(VO)2P2O7 (vanadyl diphosphate) (Pbcn, #60) by Boltzmann equation in r²SCAN+U (remark: without scattering by spins) → r2SCAN+U direction-averaged lattice thermal conductivity κL for 20 nm grains at 300 K 2.7 W/mK